compound & symmetry & system & method & remark & electron affinity [eV] \\
\hline
rhombohedral GeBi₂Te₄ & R3m & sheet, 1 layer & rVV10 & doubtful & 4.5 \\
trigonal ordered ZnS₀.₅Se₀.₅ & P3m1 & (112̄0) slab, 4.0 Å film & HSE06+D3(BJ)-ATM & - & 2.9 \\
ZrPtS2Se2 & Pm & sheet, 4 layers & DFT (PBE) & doubtful & 4.9 \\
orthorhombic CsHClF & Ima2 & (010) slab, 3.4 Å film & LAK & - & 1.2 \\
trigonal ordered In₀.₅Sc₀.₅N & P3m1 & (112̄0) slab, 7.1 Å film & HSE06 hybrid DFT & - & 2.9 \\
As2SSe2 & Cm & sheet, 2 layers & HSE06@PBE & doubtful & 4.0 \\
CuTe₂Cl & - & sheet & DFT (PBE) & - & 4.3 \\
trigonal ordered Cd₀.₅Hg₀.₅S₀.₇₅Se₀.₂₅ & P3m1 & (112̄0) slab, 10.7 Å film & DFT (PBE) & - & 4.4 \\
rhombohedral ordered In₀.₅Al₀.₅Sb & R3m & (112̄0) slab, 11.4 Å film & DFT-LDA & - & 4.3 \\
trigonal ordered In₀.₅Ga₀.₅P₀.₅As₀.₅ & P3m1 & (112̄0) slab, 6.2 Å film & DFT (PBEsol) & - & 4.4 \\
Ga3As2Sb & Imm2 & (100) surface, 4.1 Å film & HSE06@PBE & - & 3.4 \\
tetragonal ordered Ba₀.₅Sr₀.₅O & P4/mmm & (110) slab, 5.4 Å film & PBE0@PBE & - & 0.8 \\
GaAlO₃ & - & (0001) film, about 9 Å thick & HSE06@PBE & - & 2.7 \\
tetragonal Mg₃H₂Cl₄ & I4/mmm & (100) slab, 14.6 Å film & DFT (PBEsol) & - & 3.4 \\
orthorhombic ordered Ga₀.₈Al₀.₂As & Imm2 & (100) slab, 6.0 Å film & PBE+D3(BJ) & - & 4.6 \\
BAs & P3m1 & sheet, 2 layers & rev-vdW-DF2 & doubtful & 4.4 \\